DFT results

Task: estimate the r2SCAN+rVV10 result for monoclinic Mo3WSSe7 in Pm.
Answer: calculated max. energy gap near E_F 0.995 eV and calculated E_gap (HOMO-LUMO) 0.995 eV

Q: What does DD-RSH-CAM give for the neutral Ni vacancy (V_Ni) in rhombohedral Ni2SrAs2O8 in R-3 (supercell of 52 atoms)?
A: The calculated max. energy gap near E_F is 4.821 eV, the calculated E_gap (HOMO-LUMO) is 0.798 eV, the total spin moment per cell is 12 μB and the highest spin moment of any atom is 1.842 μB.

Q: What does HSE06 give for a B-for-C substitution (B_C) in cubic CoLiC4O4 in P-43m (doped with 6.25% boron) (remark: doubtful)?
A: The calculated max. energy gap near E_F is 2.352 eV.

Task: estimate the GW (G₀W₀@r2SCAN) result for trigonal MnSrTeO6 in P312.
Answer: calculated max. energy gap near E_F 4.147 eV and calculated E_gap (HOMO-LUMO) 4.147 eV

Q: What does HSE06 give for a Br-for-I substitution (Br_I) in a sheet of PtAcI (doped with 25% bromine)?
A: The calculated max. energy gap near E_F is 0.965 eV and the calculated E_gap (HOMO-LUMO) is 0.965 eV.

Task: estimate the SOGGA11-X result for a Mn-for-Si substitution (Mn_Si) in orthorhombic Si2CN4 in Aea2 (doped with 25% manganese).
Answer: calculated max. energy gap near E_F 3.379 eV, calculated E_gap (HOMO-LUMO) 3.379 eV, total spin moment per cell 3 μB and highest spin moment of any atom 3.111 μB

Q: What does HSE06 give for a neutral Hg-on-Zn antisite (site 1 of 3) in CdHg3Zn3Te7 in R3m (42-atom cell)?
A: The calculated max. energy gap near E_F is 0.692 eV and the calculated E_gap (HOMO-LUMO) is 0.692 eV.

Task: estimate the HSE06 result for a Si-for-C substitution (Si_C) in monoclinic cadmium(II) oxalate in P2_1/c (doped with 12.5% silicon).
Answer: calculated max. energy gap near E_F 4.377 eV and calculated E_gap (HOMO-LUMO) 4.377 eV

Q: What does HSE06 give for wurtzite carborundum?
A: The calculated max. energy gap near E_F is 3.192 eV and the calculated E_gap (HOMO-LUMO) is 3.192 eV.
Experiment gives SiC (P63mc) a band gap of 3.2 eV (2H).

Q: What does SCAN+rVV10 give for a Sn-for-Ga substitution (Sn_Ga) (site 2 of 2) in monoclinic ordered Ga0.6Al0.4As in Cm (1 in every 9 substituted)?
A: The calculated max. energy gap near E_F is 1.006 eV and the calculated E_gap (HOMO-LUMO) is 0.000 eV.
Experiment gives Ga0.6Al0.4As (alloy, F-43m) a band gap of 1.92 eV (film, 296 K, band-edge photoluminescence peak energy, composition by AES).

Q: What does HSE06 give for anatase titanium(IV) oxide?
A: The calculated max. energy gap near E_F is 3.713 eV and the calculated E_gap (HOMO-LUMO) is 3.713 eV.
When it is measured, the band gap is 3.2 eV (anatase, bulk value).

Q: What does r²SCAN give for a neutral Al-on-Ga antisite in GaAlPSb in P-4m2 (32-atom cell)?
A: The calculated max. energy gap near E_F is 0.778 eV and the calculated E_gap (HOMO-LUMO) is 0.778 eV.

Q: What does WC give for a Ni-for-Cr substitution (Ni_Cr) (site 2 of 2) in rhombohedral SnCr2MnO6 in R3 (1 in every 8 substituted)?
A: The calculated max. energy gap near E_F is 0.653 eV and the calculated E_gap (HOMO-LUMO) is 0.000 eV.

Q: What does r2SCAN+rVV10 give for an Ag-for-Mg substitution (Ag_Mg) in tetragonal MnMgRb2F6 in P4/mmm (1 in every 4 substituted) (remark: not the ground state)?
A: The calculated max. energy gap near E_F is 2.678 eV and the calculated E_gap (HOMO-LUMO) is 0.000 eV.

Task: estimate the AK13 result for tetragonal ordered ZnS0.75Te0.25 in P-4m2.
Answer: calculated max. energy gap near E_F 2.485 eV and calculated E_gap (HOMO-LUMO) 2.485 eV

Q: What does HSE06+D3(BJ) give for a F-for-N substitution (F_N) (next to 1 C) in orthorhombic copper(I) dicyanamide in Cmcm (doped with 4.17% fluorine)?
A: The calculated max. energy gap near E_F is 3.404 eV and the calculated E_gap (HOMO-LUMO) is 3.404 eV.